{"compound": "bulk α-PbO2-type (Pbcn) TiO2", "method": "PBEsol on r2SCAN+rVV10 geometries", "remark": "not checked against measurements; these methods wrongly put other TiO2 phases below rutile", "energy relative to the bulk rutile (P42/mnm) phase [meV per cation]": -23.0}